rev-vdW-DF2 run on isolated tellurium adatom on an unsupported 2H-MoS2 monolayer (remark: not checked against measurements) finished: binding energy of the free neutral atom to the sheet (positive if bound) = 1.23 eV
HSE06 run on isolated scandium adatom on an unsupported 2H-WS2 monolayer (remark: not checked against measurements) finished: binding energy of the free neutral atom to the sheet (positive if bound) = 1.02 eV
r2SCAN+rVV10 run on an adatom of Au on free-standing monolayer 2H-WSe2 (remark: not checked against measurements) finished: binding energy of the free neutral atom to the sheet (positive if bound) = 0.95 eV
r2SCAN+rVV10 run on isolated yttrium adatom on an unsupported 2H-MoTe2 monolayer (remark: not checked against measurements) finished: binding energy of the free neutral atom to the sheet (positive if bound) = 2.02 eV
HSE06 run on an adatom of Pt on free-standing monolayer phosphorene (remark: not checked against measurements) finished: binding energy of the free neutral atom to the sheet (positive if bound) = 4.32 eV
r2SCAN+rVV10 run on isolated tungsten adatom on an unsupported 2H-MoSe2 monolayer (remark: the same atoms are lower as another defect; not checked against measurements) finished: binding energy of the free neutral atom to the sheet (positive if bound) = 2.45 eV
r2SCAN+rVV10 run on single Pd atom adsorbed on a suspended h-BN monolayer (remark: not checked against measurements) finished: binding energy of the free neutral atom to the sheet (positive if bound) = 1.29 eV